First-principles data

* Al$_2$SiTe (110) surface (#122), film 18.9 angstroms in thickness: LDA calculated smallest direct gap 0.875 eV